Simulation summary

BaNb2O4 (Pbcn) / DFT-HSE06 / calculated lowest direct bandgap: 1.44 eV
Chevrel-phase Mo₃Te₄ / DFT-r2SCAN / crystal density: 7.17 g/cc / signed distance to the hull of all other phases (positive above): -42 meV per atom / atomisation energy per atom: 4.01 eV/atom / density of states at the Fermi energy: 0.31 per eV per atom
Ba₃YIn₂O₄ (P4/nmm, #129) / DFT-r2SCAN / cell volume per atom: 22.7 Å³ per atom
MgGeTeO₆ (P4₂nm, #102), (100) surface / r2SCAN+rVV10 / VBM depth below vacuum (semi-local functional): 8.58 eV / semi-local DFT electron affinity (EA): 6.57 eV